[GGA-PBEsol] intermetallic TiTa₂Mo (Immm, orthorhombic), (010) face, 6.9 Å slab: surface energy σ = 2.51 J/m²
[r²SCAN] potassium mercury tin selenide K₂HgSnSe₄ (I-42m, tetragonal), (001) face, 10.4 Å slab: surface energy σ = 0.65 J/m²
[r²SCAN] titanium tantalum nitride TiTaN (P3m1, trigonal), C incorporated on the N sublattice, substituted fraction x = 1/9: lattice constant a = 3.031 Å, unit cell dimension c = 4.843 Å, average distance from the dopant site to its 6 nearest neighbors = 2.140 Å, per-atom volume change ΔV/V0 = 0.421 %
[rVV10] AgCrP₂S₆ (silver chromium thiophosphate) (P2/c, monoclinic), atomically thin sheet, 1 layer thick (remark: not the ground state; doubtful): hole effective mass mh* harmonically averaged over directions = 1.853 mₑ
[HSE] Ta4Nb2C3 (P31m), neutral Nb vacancy, 27-atom cell, from the pure elements (remark: doubtful: it includes the strain energy of another functional's geometry): energy of formation = 5.63 eV
[GGA-PBEsol] rhombohedral BaBiO3 (R-3), Na substituting for Ba, 1 in 6: substitution energy = 3.61 eV
[GGA-PBEsol] vanadium palladium antimonide V₆PdSb (Pm-3, cubic), Au incorporated on the Pd sublattice, substituted fraction x = 1/4: lattice constant a = 4.826 Å, average distance from the dopant site to its 12 nearest neighbors = 2.707 Å, per-atom volume change ΔV/V0 = 0.390 %
[GGA-PBEsol] intermetallic Nb₃Ir (Pm-3n, cubic): DOS within ~0.4 eV of EF = 0.763 states/eV per atom
[GGA-PBEsol] intermetallic RuRh₂Co₂Al₅ (Cm, monoclinic), Fe incorporated on the Al sublattice (next to 6 Al, 3 Co, 4 Rh and 1 Ru), substituted fraction x = 1/15 (remark: doubtful: it relaxed to a cell whose proportions differ from the given one's by over 8%): DOS within ~0.4 eV of EF = 0.311 states/eV per atom, spin polarization around the Fermi energy = -2.95 %, net magnetic moment of the simulation cell (spin only) = 4.463 μ_B, maximum local spin moment = 2.995 μ_B
[r²SCAN] barium lutetium oxide BaLu₂O₄ (Fd-3m, cubic), Hf incorporated on the Lu sublattice, 25% Hf doping: lattice constant a = 9.754 Å, average distance from the dopant site to its 6 nearest neighbors = 2.133 Å, per-atom volume change ΔV/V0 = -1.044 %
[HSE12s] Na₂BaSiSe₄ (I-42m, tetragonal): theoretical energy gap = 3.16 eV
[AM05] L12 TiRh₃, Bi incorporated on the Ti sublattice, substituted fraction x = 1/8: DOS within ~0.4 eV of EF = 0.887 states/eV per atom
[HSE] intermetallic Fe₃Ni₅ (Cmmm, orthorhombic): theoretical energy gap = 0.00 eV
[SevenNet-0 (machine-learned potential)] zirconium niobium nitride ZrNbN (P4/nmm, tetragonal): min. optical phonon freq. at Γ (imag. as negative) = 91.38 cm^-1
[r²SCAN+rVV10] GeI2 (P-3m1), sheet, 1 layer: theoretical energy gap = 2.41 eV
[DFT-LDA] In2AlTe4 (I-42m): E_f = -0.25 eV atom⁻¹
[r²SCAN] ordered InP₀.₂₅As₀.₅Sb₀.₂₅ (P1, triclinic), neutral In-site vacancy (next to 2 As and 2 Sb), 32-atom cell, μi = μi(pure element): energy of formation = 2.68 eV
[r²SCAN] intermetallic Sr₂Au₂Bi, film with its surfaces parallel to the (110) planes, thickness ≈ 14 Å, indices referred to the ordered cell: DOS within ~0.2 eV of EF = 0.280 states/eV per atom
[GGA-PBEsol] intermetallic Ta₇Cr (R-3m, rhombohedral), neutral interstitial B atom, Cr-rich case, periodic cell with 32 atoms: energy of formation = -0.49 eV
[HSE06+D3(BJ)] TaW₃S₂Se₆ (P-6m2, hexagonal), neutral Se on the S site, supercell size: 48 atoms: DOS within ~0.4 eV of EF = 0.144 states/eV per atom
[r²SCAN+rVV10] intermetallic Ca₂MgNi₂ (P4/mbm, tetragonal): DOS within ~0.4 eV of EF = 0.631 states/eV per atom
[GGA-PBEsol] intermetallic Pd₂Ga (P-1, triclinic): DOS within ~0.4 eV of EF = 0.305 states/eV per atom
[r²SCAN] nickel indium telluride NiIn₂Te₄ (I-4, tetragonal), Pt incorporated on the Ni sublattice, substituted fraction x = 1/5: lattice constant a = 6.035 Å, unit cell dimension c = 12.40 Å, average distance from the dopant site to its 4 nearest neighbors = 2.609 Å, per-atom volume change ΔV/V0 = 0.571 %
[r²SCAN] potassium chromium telluride KCrTe₂ (R-3m, rhombohedral): Debye temperature derived from elastic moduli = 230.7 K